Simulation summary

Compound; Case; Functional; Remark; NQCC C_Q for ¹⁷O [MHz]; EFG asymmetry parameter η
amorphous InGaZnO4; "O atom (bonded to 1 In, 1 Ga and 1 Zn; 3.66 Å from the defect) at interstitial H (charge +1; as a hydroxyl; nearest metals Zn at 2.5 Å, In at 2.6 Å, Ga at 3.0 Å, In at 3.0 Å and In at 3.2 Å)"; r2SCAN; "such values missed their lab check; a learned potential made the glass; includes a lasting rearrangement of the glass"; 3.68; 0.74